crystal, case, functional, remark, stable charge across the gap of Si [e]
interstitial K atom close to the interface between SiO2 and Si(001) (model no. 2), "0.4 Å into the amorphous SiO2 from interface 1, bonded to 6 O at charge +1", HISS, one site in one model; shallow levels aren't counted, 1
O interstitial near the Al2O3–Si(001) interface, "5.2 Å into the amorphous Al2O3 from interface 2, the lower (001) face of Si against Al2O3, bonded to 2 Al + 1 O at charge 0, bonded to 3 Al at charge -2", TASK, one site in one model; shallow levels aren't counted; its depth differs with its charge, -2
Hf replacing Si near the interface of HfO2 on Si(001), "2.7 Å into the Si from interface 2, the lower (001) face of Si against HfO2, at a site bonded to 4 Si", HSE06 hybrid DFT, one site in one model; shallow levels aren't counted, 0.00
a Si vacancy near the interface of HfSiO4 on Si(001), "3.1 Å into the Si from interface 1, the upper (001) face of Si against HfSiO4, at a site bonded to 4 Si", HISS, one site in one model; shallow levels aren't counted; includes a wider rearrangement of the stack; the defect moves or rebonds away from this site, 0.00
a Si dangling bond (backed by three Si) with Sb in place of the Si near the interface of Si2N2O on Si(001), 1.0 Å into the Si from interface 2, r2SCAN meta-GGA, one site in one model; shallow levels aren't counted, 0.00